First-principles data

rVV10 predicts that ordered GeS0.5Te0.5Se in No. 8 has a volume per atom of 30.4 Å3/atom.
HSE06 gives Al2Ru7 in No. 164 (remark: doubtful) an E_form of -0.15 eV per atom.
HSE06 predicts that As2Ir2Sr in No. 139 (on the lattice of SrNi2As2) (remark: doubtful: it relaxed to a cell whose proportions differ from the given one's by over 8%) has a near-Fermi-level density of states (DOS, window half-width ≈ 0.2 eV) of 0.581 states/eV per atom.
GGA-PBEsol gives AuH5Rb2 in No. 107 a polycrystalline shear modulus in the Voigt-Reuss-Hill approximation of 6.61 GPa, a modulus of elasticity (Hill average) of 16.98 GPa, a C11 of 21.01 GPa, a C12 of 9.04 GPa and a C13 of 9.33 GPa.
HSE06 gives As2PY in No. 6 (remark: doubtful) a calculated Eg (direct) of 0.532 eV.
HSE06 predicts that Ag2CuMg in No. 139 (-1.2% biaxial strain in the (110) plane) has a lowest q = 0 optical phonon frequency ν_opt (minus sign if imaginary) of 88.86 cm⁻¹.
TM predicts that GeIrLiZr in No. 216 has a reciprocal of the direction-averaged inverse hole effective mass of 0.648 m₀.
MACE-MPA-0 (machine-learned potential) gives CdKLiS2 in No. 13 (remark: without LO-TO splitting) an ω_max(Γ) of 625 cm⁻¹.